Computed values

| compound | symmetry | system | theory | remark | result |
|---|---|---|---|---|---|
| Ca6Sn2Ge | P-62m | (11-21) surface, ending in CaGe over Ca and, on the other side, ending in 2 Sn over 2 Ca | r²SCAN | - | mean surface excess energy per unit area 0.72 J m⁻²; mean direction-averaged surface stress (tensile positive) 0.3 N/m |
| MoN2Na4O2 | P-1 | (2-21) face, Na (out of Na4MoO2) termination above N, Na3MoO2 (out of Na4MoO2) and N, from the bulk band edges | HSE | - | E_vac − E_VBM 4.53 eV |
| InCrF6 | R-3 | (10-14) surface, ending in F over F and InCrF2 | r²SCAN+U | - | site-projected magnetic moment of the outermost Cr atoms 2.26 μ_B |
| monoclinic HfO2 | - | aluminum–strontium complex (Al(Hf)–Sr(Hf)) | HSE | the host may rearrange around Al_Hf–Sr_Hf(+1); a lower state of Al_Hf–Sr_Hf(+1) may be missing; shallow levels aren't counted | maximum stable charge 1 e |